At the DFT (r2SCAN) level, orthorhombic WCoPt [#44] (uniaxial strain ε = -1% along [010]) shows a distance from Pt to its farthest first-shell neighbor of 2.713 Å and an average lateral strain of 0.404 %.
According to LAK, rhombohedral RaAl₂Br₆ [#146] has an average electron effective mass of 1.51 m_0.
At the DFT-PBEsol level, rhombohedral ordered Sb₀.₅As₂.₅Ga₂ [#160] (remark: without LO-TO splitting) shows a maximum zone-center phonon frequency (no LO-TO splitting) of 262 cm-1.
According to PET-OMat-S (machine-learned potential), tetragonal Fe₂NiZnN [#123] has a volume per atom of 10.9 Å3/atom.